Simulation summary

Q: What does r2SCAN+rVV10 give for the reaction NH2* + APTES → C9H22NO3Si* + NH3 (APTES = (3-aminopropyl)triethoxysilane) on a-Si₃N₄ with an areal density of 4.3 per nm² for NH₂ and 4.3 per nm² for NH (1.16 nm² of surface per supercell) (remark: its edge-sharing tetrahedra may be unusually reactive; one patch of a glass that a learned potential made; the slab has a lower form)?
A: The length of the new Si-N bond in the product is 1.70 Å.